Simulation summary

We ran PBEsol+DMFT on Sc2Mn3Fe (P63/mmc) and found that its maximum long-time d-shell magnetic moment in the paramagnetic phase is 0.567 μB and its largest instantaneous d-shell magnetic moment is 2.126 μB.
When a neutral vacant hafnium site (site 2 of 2) in Hf4MgS8 (C2/m) (26-atom cell, from the pure elements) is calculated with r²SCAN+SOC, the defect formation energy is 3.05 eV.
We ran HSE06 on antimony substituting for germanium in Ge6Ni7Zr4 (Im-3m) (1 in 12) (remark: doubtful: it includes the strain energy of another functional's geometry) and found that its substitution energy is 0.33 eV.
When a neutral Ni-on-Sc antisite in ScPd2Ni (P4/mmm) (32-atom cell) is calculated with r2SCAN, the mean density of states in a window of roughly ±0.4 eV centred on EF is 0.701 states/eV per atom, the electron spin polarization in an energy window around EF is -51.39 %, the total magnetization of the cell is 5.614 μB and the largest local magnetic moment (spin contribution) is 1.138 μB.